* O vacancy near the interface of amorphous Al2O3 on the (001) surface of bixbyite In2O3, a-Al2O3 side of interface 1, d = 0.1 Å: HISS (remark: one site in one model; a nearby site is lower; a lower state of another sort isn't counted; includes a wider rearrangement of the stack; a lower structure may be missing; the same calculation in HSE06 missed its lab check) thermodynamic charge transition level ε(+2/0) above the valence-band maximum of bixbyite In2O3 3.07 eV